Computed values

magnesium silicon nitride(11-20) surface in P3m1, trigonal, 7.8 Å film
functional: SevenNet-0+D3(BJ) (machine-learned potential)
specific surface energy: 1.36 J m-2

TiGeSi(110) surface in F222, orthorhombic, 6.3 Å film
functional: r²SCAN
specific surface energy: 1.58 J m-2